Simulation summary

RPA@r2SCAN gives As₂SeSCl₂ [Pm] (remark: doubtful: the cell and its end members may not have kept one structure) a mixing enthalpy with respect to P21/m AsSCl and P21/m AsSeCl of 3.484 meV per atom.